Q: What does DD-PBE0 give for interstitial H in amorphous InGaZnO4 of low density (5.53 g/cm³) (remark: a learned potential made the glass; the activation energy is too high, to judge by measurements)?
A: The SD across samples of the long-range migration barrier (from the deepest site), charge +1 is 0.13 eV.

Q: What does DFT (PBEsol) give for the band of the symmetric N-H stretch of hydrogen-bonded NH2 bonded to Si (one mode per cell) at the reacting site after the step N-H* + Hf(NEtMe)4 → N-Hf(NEtMe)3* + HNEtMe on α-cristobalite SiO2(101) at a coverage of 4.9 NH2 nm⁻² (computational cell 1.6 nm² in area) (remark: not checked against measurements; one of several forms of this termination; the product may have lower forms)?
A: The IR intensity per cell from the dynamic dipole normal to the surface is 83 km/mol.

Q: What does r2SCAN+rVV10 give for the surface obtained from bare a-HfO2 by exchanging 0.8 O per nm² for 2 F apiece (periodic surface cell, 1.20 nm² in area) (remark: one patch of a glass that a learned potential made)?
A: The mean atoms-in-molecules (AIM) charge by Bader partitioning for added F with Hf coordination number 1 is -0.71 e and the average F-Hf distance for added F with 1 bonded Hf neighbors is 1.902 angstrom.

Q: What does r2SCAN meta-GGA give for an In atom (bonded to 6 O; 3.91 Å from the defect) at interstitial H (charge -1; as H on metal; nearest metals Zn at 1.6 Å, Zn at 1.9 Å, Zn at 2.6 Å, Ga at 2.8 Å and Zn at 3.2 Å) in amorphous phase of In-Ga-Zn-O with 1:1:2 cation stoichiometry (remark: such values missed their lab check, which had only other elements; a learned potential made the glass; usually not the lowest form at this charge)?
A: The indium-115 quadrupolar coupling C_Q is -295 MHz and the EFG tensor asymmetry is 0.52.

Q: What does RPBE//r2SCAN+rVV10 give for the etch step (*Ge)2GeF2 + HF(g) → (*Ge)GeF3 + *GeH (HF breaking the Ge-Ge back bond; once the site has reacted with 1 F2) on Ge(111) with a monolayer of F (one on each outermost Ge atom) (simulation box with 1.25 nm² in-plane area) (remark: not checked against measurements; an adsorbed atom starts beneath the surface; other bonds change too)?
A: The relative energy of the product (separated reactants = 0) is 0.40 eV.

Q: What does DD-r2SCAN give for an As_{Si}-Cl_{i} pair in Si-I (ground-state configuration in each charge state) (remark: the pair may not be bound)?
A: The transition level ε(2+/0) measured from the VBM is 0.42 eV, the pressure coefficient of the (+2/0) transition level relative to the valence band maximum is -6 meV/GPa and the shift per unit pressure of the (+2/0) trap depth measured from the conduction band edge, E_C − E_T is -11 meV/GPa.

Q: What does r2SCAN meta-GGA give for interstitial S in Cu in Fm-3m (under 1 bar each of H2S and H2, if no compound forms) (remark: not checked against measurements)?
A: The log10 of the sulfur solubility (atoms per host atom) at 100 °C is -41.3, the log10 of the sulfur solubility (atoms per host atom) at 400 °C is -24.0 and the log10 of the sulfur solubility (atoms per host atom) at 800 °C is -15.8.

Task: estimate the harmonic transition-state theory on rev-vdW-DF2 result for the reaction MoO(Cp)* → MoO* + (Cp)* on Mo(111) (remark: this method missed its lab check on barriers).
Answer: decadic logarithm of the forward rate coefficient in s⁻¹ at 200 °C 7.1, decadic logarithm of the forward rate coefficient in s⁻¹ at 300 °C 8.2, decadic logarithm of the forward rate coefficient in s⁻¹ at 400 °C 8.9 and log₁₀(k_−1/s⁻¹), reverse step, per site with θ = 1 for each reacting adsorbate, T = 300 °C 8.5

Q: What does harmonic transition-state theory on RPBE//rev-vdW-DF2 give for SiH2* dissociation to SiH* + H* at the (10-11) surface of ruthenium?
A: The decadic logarithm of the forward rate coefficient in s⁻¹ at 200 °C is 13.0, the decadic logarithm of the forward rate coefficient in s⁻¹ at 300 °C is 13.0, the decadic logarithm of the forward rate coefficient in s⁻¹ at 400 °C is 13.1 and the log₁₀(k_−1/s⁻¹), reverse step, per site with θ = 1 for each reacting adsorbate, T = 300 °C is 6.0.

Q: What does DFT (PBEsol) give for the band of the symmetric C-H stretch of CH3 bonded to C (3 modes per cell) at the reacting site after the step N-H* + Hf(NEtMe)4 → N-Hf(NEtMe)3* + HNEtMe on β-Si3N4(0001) with surface densities of 6.0 nm⁻² for NH2 and 6.0 nm⁻² for NH (computational cell 1.5 nm² in area) (remark: such values missed their lab check in r2SCAN+rVV10; the product may have lower forms)?
A: The intensity-weighted mean harmonic frequency is 2940 cm-1.

Q: What does ωB97M-V//ωB97X-D3(BJ) give for gaseous AuMe3(PMe3) (name: trimethyl(trimethylphosphine)gold) (remark: the ion is at best metastable)?
A: The C(2p) character of the attached electron's orbital after anion fragmentation is 50 %, the Au(5d) character of the attached electron's orbital after anion fragmentation is 19 %, the Au(6s) character of the attached electron's orbital after anion fragmentation is 15 %, the C(2s) character of the attached electron's orbital after anion fragmentation is 7 %, the contribution from outside the free atoms' occupied shells to the added electron's orbital in the fragmented anion is 7 % and the spatial extent (rms radius) of the excess-electron orbital in the fragmented anion is 2.1 angstrom.

Task: estimate the transition-state theory on ωB97M-V//r2SCAN+rVV10 result for the reaction O-H* + Hf(NMe2)4 → O-Hf(NMe2)3* + HNMe2 (Hf(NMe2)4 = tetrakis(dimethylamido)hafnium) at a full inhibitor layer of butanal (bound by butanal + H* → C4H9O*; 3.0 per nm²), less one molecule per cell, on hydroxylated monoclinic ZrO2(-111), with 4.5 bridging OH per nm² (1.33 nm² cell, gas at 10 Pa) (remark: not checked against measurements; an unconfirmed saddle; with estimated vibrations).
Answer: Arrhenius activation energy E_a with the adsorbed state as initial state, T = 250 °C 0.56 eV, lg(k/s⁻¹) for the reaction starting from the adsorbed state, 250 °C 7.7, log10(k_rev/s⁻¹) at 250 °C 9.1 and log10 of the reaction probability per surface collision at 250 °C 0.0

Q: What does r2SCAN+rVV10//rev-vdW-DF2 give for SiH3CH3 adsorbed on Ru/Si-terminated CsCl-type RuSi(110) (remark: the same calculation in rev-vdW-DF2 missed its lab check on binding energies)?
A: The adsorption free energy in the harmonic approximation at 200 °C and 10 Pa is -0.67 eV, the adsorption free energy in the harmonic approximation at 300 °C and 10 Pa is -0.42 eV and the adsorption free energy in the harmonic approximation at 400 °C and 10 Pa is -0.18 eV.

Q: What does RPBE + transition-state theory with a kT/h prefactor give for a Si dangling bond (backed by two N and one O) near the interface of Si4O5N2 on Si(001) (4.1 Å into the amorphous Si4O5N2 from interface 1, total charge 0, reaction: Si-H + HF → Si-F + H2) (remark: one path at one site in one model; an end point may not be fully relaxed; more than one step, with one saddle converged; the products have a lower arrangement; not checked against measurements)?
A: The common logarithm of the zero-point-corrected back-reaction rate in s⁻¹ at 125 °C is -9.0 and the common logarithm of the zero-point-corrected back-reaction rate in s⁻¹ at 400 °C is 0.2.